InSe doped with zinc (10^18.22 atoms/cm³) and tellurium (10^20.7 atoms/cm³) and grown in 10^0 bar of hydrogen at 650 °C and anion share 1; VASP (PBEsol with hybrid band edges); log10 hole carrier concentration (cm-3) 15.43
NbN-gated GaN with a 12-monolayer nitride barrier (layer sequence 7×Al, 1×In, 4×Al) and In in channel monolayer 3 at strain ε = +0%; our DFT code (LDA) (remark: planes in order from the GaN); 2DEG sheet density 18.1 10¹²/cm²; minimum nitride-plane buckling 0.54 angstrom; depth of the 2DEG 5.49 angstrom; subband spacing 0.954 eV
La3Ru(011) surface in Pnma; PBE; surface formation energy 0.69 J/m²
BaLuCu4(0001) surface in P6/mmm, terminated at a different atomic plane; r²SCAN; surface formation energy 0.92 J/m²
InAs–GaAs alloy (47% GaAs) doped with Mg to 10^16.1 cm⁻³, grown at 500 °C, anion share 0.2 and a hydrogen partial pressure of 10^−1 bar, with a post-growth anneal at 400 °C; VASP (PBEsol with hybrid band edges); log10 hole carrier concentration (cm-3) 16.10; acceptor ionisation energy 0.0173 eV; log₁₀ of the charge carried by compensating defects in e per cm³ 12.96; log10 concentration at the solubility limit (at./cm³) 17.79; dopant supersaturation -0.370 eV
Na3Ca2TaO6 in Fddd, (103) surface; r2SCAN+rVV10; ionisation energy 4.46 eV
tin in −2%-strained Al35Ga10In3N48; VASP (PBEsol, Makov-Payne); depth of the transition level between the +1 and −1 charge states -0.0224 eV; U_eff 0.134 eV; optical ionisation energy 1.40 eV
MnP-type iridium monosilicide in Pnma; r²SCAN; E_f -0.73 eV/atom; vs expt.: formation enthalpy -134 kJ/mol, or -0.694 eV/atom (298 K)
four-coordinate vacancy with Nb and Sr neighbors in HfO2 (Δμ(O) = −4 eV); VASP (PBEsol, Makov-Payne); thermodynamic trap depth for the first electron 1.60 eV; defect relaxation energy for the first captured electron 0.961 eV; U_eff 0.502 eV
La2PdAu in Amm2; r²SCAN; mean atomic volume 26.8 Å³ per atom
NdMg5Ni in Cmcm; r²SCAN; E_f -0.13 eV/atom
Th2COSe in P3m1; HSE06; calculated band-gap energy 1.90 eV
La2CoGe in Pmmn; r²SCAN; largest atomic magnetic moment 1.68 μB; magnetic polarization J 0.00 T; spin polarization ratio at the Fermi energy (absolute value) 0.0 %; ferromagnetic stabilization energy relative to the lowest competing magnetic order -21 meV per magnetic atom
La5Pb3Se in P63/mcm; PBE; ρ 7.81 g/cm^3; energy above the convex hull of competing phases -28 meV atom⁻¹; atomization energy per atom 4.58 eV/atom; electronic density of states at the Fermi level N(EF) 0.81 per eV per atom
NV⁻ center in 3C-SiC with three Ge cap atoms under (−2, −2, +1.2)% strain; ΔSCF r2SCAN with Berry-phase dipoles; Δμz 1.05 D
AlN–GaN alloy (30% GaN) doped with Mg to 10^15.5 cm⁻³, grown at 800 °C, anion share 1 and a hydrogen partial pressure of 10^0 bar, with a post-growth anneal at 800 °C; VASP (PBEsol with hybrid band edges) (remark: hydrogen from H2 or its compound with the anion, whichever gives it the lower chemical potential); acceptor ionisation energy 1.01 eV
NaLiTe in Pnma; HSE06; calculated direct gap Eg^dir 3.16 eV
CoRh3Ir2P3 in Imm2; PBEsol; mean atomic volume 13.5 Å³ per atom
CsLaSnH in Cmcm; r²SCAN; mean atomic volume 32.6 Å³ per atom
CaNb2CN2 in P-3m1; PBE; mean atomic volume 11.9 Å³ per atom
Al2TeSe in P3m1; rev-vdW-DF2; mean atomic volume 28.1 Å³ per atom
H3CO–Si(O)(O)–Si–PH2 dimers at −1.5% strain; PBE; steric and strain contribution to the energy 0.74 eV per dimer; ionization energy 4.12 eV
Si: silicon with 1 As and 2 C added, and 2 Si removed, structure bd4049; r²SCAN; E − E_start -2.00 eV
CdZn4Cl10 in R-3m; r2SCAN+rVV10; mean atomic volume 21.6 Å³ per atom
potassium hexafluoroaurate(V) (KAuF6) in R-3; r²SCAN; E_f -1.70 eV/atom
TlBiO2 in C2/c; r²SCAN; ε_elec from r2SCAN 5.78
MoSe2:As (N_As = 10^15.8 cm⁻³, T_growth = 1100 °C, anion share = 0.4); VASP (PBEsol) (remark: an upper limit); log₁₀ of the charge carried by compensating defects in e per cm³ 12
PbCdF6 in R-3; HSE06; calculated direct gap Eg^dir 4.30 eV
CsPt5GaP2 in P4/mmm; r2SCAN+rVV10; magnetic moment 0.00 μB per atom
D022-TiGa3; r²SCAN; ρ 6.91 g/cm^3; atomization energy per atom 3.70 eV/atom; electronic density of states at the Fermi level N(EF) 0.328 per eV per atom
Sr4PCl5 in Immm; HSE06; calculated band-gap energy 2.69 eV
AcRh in Pm-3m, (110) surface; PBE; workfunction 2.71 eV